Simulation summary

compound & system & functional & remark & average displacement of the anions with respect to the cations [Å] & Z* of an anion averaged over its travel [e] \\
\hline
polar orthorhombic (Pca21) ZrO2 with uncompensated vacancies on 3.12% of the O sites & stress-free, Zr32O62 cell, uniform polarization reversal through the tetragonal structure & r2SCAN+rVV10 & - & 0.613 & -1.98 \\
polar orthorhombic (Pca21) HfO2 with Sn on 6.25% of the cation sites & stress-free, one quasi-random Hf30Sn2O64 cell, uniform polarization reversal with oxygen crossing the cation planes, through Pbcm & r2SCAN+rVV10 & - & 0.699 & -2.05 \\
polar orthorhombic (Pca21) Hf0.5Zr0.5O2 & (111) film at -2% biaxial strain, one quasi-random Hf16Zr16O64 cell, uniform polarization reversal with the polar and spacer layers swapping roles & r2SCAN+rVV10 & - & 0.598 & -1.97 \\
Ti-substituted Pca2₁ Hf₀.₅Zr₀.₅O₂, 6.25% of cation sites & (111) film with ε_xx = ε_yy = -2% in the film plane, one Hf₁₅Zr₁₅Ti₂O₆₄ SQS supercell, homogeneous reversal via space group Pbcm, O atoms traversing the cation planes & r2SCAN+rVV10 & - & 0.655 & -2.03 \\
Sc,Nb-codoped polar orthorhombic HfO₂ (Pca2₁) with 12.5% Sc and 12.5% Nb on the cation sites & zero stress, single Hf₂₄Sc₄Nb₄O₆₄ SQS, homogeneous polarization switching via Pbcm, O ions crossing the cation planes & r2SCAN+rVV10 & - & 0.683 & -2.02 \\
Hf₀.₅Zr₀.₅O₂ (polar orthorhombic Pca2₁) doped with Sc on 6.25% of the cation sublattice and charge-balanced by vacancies on 1.56% of O sites & (001)-oriented film at -2% epitaxial strain, biaxial, one Hf₁₅Zr₁₅Sc₂O₆₃ special quasirandom structure, uniform switching through the t-phase & r2SCAN+rVV10 & - & 0.568 & -2.03 \\
polar orthorhombic (Pca21) Hf0.5Zr0.5O2 with Gd on 3.12% of the cation sites, Sc on 3.12% of the cation sites and compensating vacancies on 1.56% of the O sites & stress-free, one quasi-random Hf15Zr15GdScO63 cell, uniform polarization reversal with oxygen crossing the cation planes, through Pbcm & r2SCAN+rVV10 & - & 0.706 & -2.02 \\
polar orthorhombic (Pca21) ZrO2 with Mg on 3.12% of the cation sites and compensating vacancies on 1.56% of the O sites & (111) film at -2% biaxial strain, one quasi-random Zr31MgO63 cell, uniform polarization reversal with the polar and spacer layers swapping roles & r2SCAN+rVV10 & - & 0.573 & -1.97 \\
polar orthorhombic (Pca21) HfO₂ with Nb on 3.12% of the cation sites and N on 1.56% of the anion sites & σ = 0, Hf₃₁NbO₆₃N SQS (one configuration), homogeneous P reversal through P4_2/nmc & r2SCAN+rVV10 & - & 0.571 & -1.95 \\
Pca2_1 HfO₂:(Gd,Ti) with 6.25% Gd and 3.12% Ti on the cation sublattice and 1.56% charge-compensating V_O on the O sublattice & σ = 0, Hf₂₉Gd₂TiO₆₃ SQS (one configuration), homogeneous P reversal through P4_2/nmc & r2SCAN+rVV10 & the tetragonal structure is distorted & 0.531 & -1.95 \\
ZrO₂ (polar orthorhombic Pca2₁) doped with Ca on 3.12% of the cation sublattice and charge-balanced by vacancies on 1.56% of O sites & uniform switching with polar-spacer interchange, (001) film, ε_biax = 0%, one quasirandom Zr₃₁CaO₆₃ cell & r2SCAN+rVV10 & - & 0.537 & -1.98 \\
Pca2_1 HfO₂:(Al,Ti) with 12.5% Al and 6.25% Ti on the cation sublattice and 3.12% charge-compensating V_O on the O sublattice & σ = 0, Hf₂₆Al₄Ti₂O₆₂ SQS (one configuration), homogeneous P reversal through P4_2/nmc & r2SCAN+rVV10 & the polar phase is strongly distorted; includes an atom's hop to another site; the tetragonal structure is distorted & 0.350 & -1.92 \\
Ti-substituted Pca2₁ HfO₂, 6.25% of cation sites & uniform switching with polar-spacer interchange, (111) film, ε_biax = +1%, one quasirandom Hf₃₀Ti₂O₆₄ cell & r2SCAN+rVV10 & - & 0.537 & -1.94 \\
wz-AlN with a cation-site Lu concentration of 8.33% & film orientation (0001), biaxial strain +1%, one Al₄₄Lu₄N₄₈ SQS, switching path: uniform, via layered hexagonal & r2SCAN+rVV10 & - & 1.119 & -3.01 \\
FE-phase ZrO₂ (Pca21) with [La] = 6.25% of cation sites, compensating [V_O] = 1.56% of O sites and the dopants filling consecutive cation c-planes one by one & Zr₃₀La₂O₆₃ cell, zero applied stress, homogeneous P reversal with polar → spacer and spacer → polar layer transformation & r2SCAN+rVV10 & - & 0.555 & -1.97 \\
Pca2_1 ZrO₂:(La,Ge) with 6.25% La and 3.12% Ge on the cation sublattice and 1.56% charge-compensating V_O on the O sublattice & zero stress, single Zr₂₉La₂GeO₆₃ SQS, homogeneous polarization switching via Pbcm, O ions crossing the cation planes & r2SCAN+rVV10 & - & 0.801 & -2.00 \\
Y,Mo-codoped polar orthorhombic ZrO₂ (Pca2₁) with 12.5% Y and 6.25% Mo on the cation sites & σ = 0, Zr₂₆Y₄Mo₂O₆₄ SQS (one configuration), homogeneous P reversal through P4_2/nmc & r2SCAN+rVV10 & - & 0.498 & -1.95 \\
polar orthorhombic (Pca21) HfO2 & (111) film at +3% biaxial strain, uniform polarization reversal with the polar and spacer layers swapping roles & r2SCAN+rVV10 & - & 0.494 & -1.92 \\
Si-substituted Pca2₁ Hf₀.₅Zr₀.₅O₂, 6.25% of cation sites & (001) film with ε_xx = ε_yy = -3% in the film plane, one Hf₁₅Zr₁₅Si₂O₆₄ SQS supercell, homogeneous reversal via space group Pbcm, O atoms traversing the cation planes & r2SCAN+rVV10 & - & 0.742 & -1.99 \\
polar orthorhombic (Pca21) Hf0.5Zr0.5O2 with Ta on 3.12% of the cation sites and N on 1.56% of the anion sites & stress-free, one quasi-random Zr16Hf15TaO63N cell, uniform polarization reversal through the tetragonal structure & r2SCAN+rVV10 & - & 0.570 & -1.96 \\
Al,Ta-codoped polar orthorhombic Hf₀.₅Zr₀.₅O₂ (Pca2₁) with 3.12% Al and 3.12% Ta on the cation sites & zero stress, single Hf₁₅Zr₁₅AlTaO₆₄ SQS, homogeneous polarization switching via Pbcm, O ions crossing the cation planes & r2SCAN+rVV10 & - & 0.721 & -2.03 \\
ZrO₂ (polar orthorhombic Pca2₁) doped with Gd on 6.25% of the cation sublattice and charge-balanced by vacancies on 1.56% of O sites & uniform switching with polar-spacer interchange, (111) film, ε_biax = +1%, one quasirandom Zr₃₀Gd₂O₆₃ cell & r2SCAN+rVV10 & - & 0.499 & -1.99 \\
Zr-substituted Pca2₁ HfO₂, 50% of cation sites & σ = 0, Hf₁₆Zr₁₆O₆₄ SQS (one configuration), homogeneous P reversal through P4_2/nmc & r2SCAN+rVV10 & - & 0.574 & -1.96 \\
Y,Ta-codoped polar orthorhombic ZrO₂ (Pca2₁) with 12.5% Y and 12.5% Ta on the cation sites & σ = 0, Zr₂₄Y₄Ta₄O₆₄ SQS (one configuration), homogeneous P reversal through P4_2/nmc & r2SCAN+rVV10 & - & 0.563 & -1.97 \\
La,Nb-codoped polar orthorhombic ZrO₂ (Pca2₁) with 3.12% La and 3.12% Nb on the cation sites & σ = 0, Zr₃₀LaNbO₆₄ SQS (one configuration), homogeneous P reversal through P4_2/nmc & r2SCAN+rVV10 & - & 0.569 & -1.97 \\
Lu,Nb-codoped polar orthorhombic HfO₂ (Pca2₁) with 3.12% Lu and 3.12% Nb on the cation sites & σ = 0, Hf₃₀LuNbO₆₄ SQS (one configuration), homogeneous P reversal through P4_2/nmc & r2SCAN+rVV10 & - & 0.572 & -1.95 \\
Ge-substituted Pca2₁ Hf₀.₅Zr₀.₅O₂, 6.25% of cation sites & (111) film with ε_xx = ε_yy = -2% in the film plane, one Hf₁₅Zr₁₅Ge₂O₆₄ SQS supercell, homogeneous reversal via space group Pbcm, O atoms traversing the cation planes & r2SCAN+rVV10 & - & 0.744 & -2.04 \\
Hf₀.₅Zr₀.₅O₂ (polar orthorhombic Pca2₁) doped with Ga on 6.25% of the cation sublattice and charge-balanced by vacancies on 1.56% of O sites & (001)-oriented film at -3% epitaxial strain, biaxial, one Hf₁₅Zr₁₅Ga₂O₆₃ special quasirandom structure, uniform switching through the t-phase & r2SCAN+rVV10 & - & 0.542 & -2.07 \\
La,Ta-codoped polar orthorhombic ZrO₂ (Pca2₁) with 12.5% La and 12.5% Ta on the cation sites & stress-free, one SQS (Zr₂₄La₄Ta₄O₆₄), homogeneous switching, polar layers become spacers and spacers become polar & r2SCAN+rVV10 & the polar phase is strongly distorted & 0.438 & -1.97 \\
hexagonal wurtzite ZnO with 4.17% oxygen deficiency in the form of uncompensated vacancies & no applied stress, Zn₄₈O₄₆ supercell, polarization reversed uniformly by way of the layered hexagonal phase & r2SCAN+rVV10 & - & 1.232 & -2.09 \\
Pca2_1 ZrO₂:(La,Y) with 3.12% La and 3.12% Y on the cation sublattice and 1.56% charge-compensating V_O on the O sublattice & σ = 0, Zr₃₀LaYO₆₃ SQS (one configuration), homogeneous P reversal through P4_2/nmc & r2SCAN+rVV10 & - & 0.524 & -1.97 \\
Hf₀.₅Zr₀.₅O₂ (polar orthorhombic Pca2₁) doped with Ca on 3.12% of the cation sublattice and charge-balanced by vacancies on 1.56% of O sites & (001) film with ε_xx = ε_yy = -1% in the film plane, one Zr₁₆Hf₁₅CaO₆₃ SQS supercell, homogeneous reversal via space group Pbcm, O atoms traversing the cation planes & r2SCAN+rVV10 & - & 0.695 & -1.98 \\